r2SCAN gives LaMnNiGe2 (I-4m2) an elastic constant (C11) of 182 GPa, an elastic constant (C12) of 52.0 GPa, an elastic constant (C13) of 72.4 GPa, an elastic constant (C33) of 144 GPa, an elastic constant (C44) of 54.3 GPa and an elastic constant (C66) of 53.5 GPa. r2SCAN predicts that Rh4Pt4In (I4/mmm) has an elastic constant (C11) of 375 GPa, an elastic constant (C12) of 158 GPa, an elastic constant (C13) of 191 GPa, an elastic constant (C33) of 325 GPa, an elastic constant (C44) of 126 GPa and an elastic constant (C66) of 74.3 GPa. r2SCAN gives AlGd (No. 57) an elastic constant (C44) of 37.7 GPa, an elastic constant (C55) of 36.3 GPa and an elastic constant (C66) of 44.5 GPa. r2SCAN gives Nd2SnS5 (Pbam) an elastic constant (C11) of 120 GPa, an elastic constant (C12) of 35.1 GPa, an elastic constant (C13) of 55.7 GPa, an elastic constant (C22) of 109 GPa, an elastic constant (C23) of 70.3 GPa and an elastic constant (C33) of 156 GPa.